{"formula": "initially clean TiN(100) in which N is replaced by 3 Cl, 2.8 per square nanometre", "case": "recoil ejection of TiCl4 from the surface, single trajectory, E_recoil = 8.415 eV, TiCl4 with its bridging ligands kicked collectively along the outward normal, 1 Ti–N + 4 Cl–Ti bonds to the surface, Ti depth 0.48 Å below the top atom, cell area 0.71 nm², 0 K", "xc": "r2SCAN molecular dynamics", "largest force drawing TiCl4 back toward the surface [eV/Å]": 5.32, "vertical displacement of TiCl4 at maximum force [Å]": 0.460, "outgoing polar angle θ_out of TiCl4 at the point of escape [degrees]": 1, "in-plane translational energy of TiCl4 on leaving the surface [eV]": 0.00, "kinetic energy of the TiCl4 group about its centre of mass as it comes free [eV]": 0.74, "slab kinetic energy as TiCl4 clears the surface [eV]": 0.94}